When In3P2As (P63mc) is calculated with DFT-PBE, the calculated Eg (direct) is 0.421 eV.

We ran DFT-PBE on BiCaReSb (I4/mmm) and found that its D(E) averaged from about 0.2 eV below to about 0.2 eV above EF is 0.692 states/eV per atom.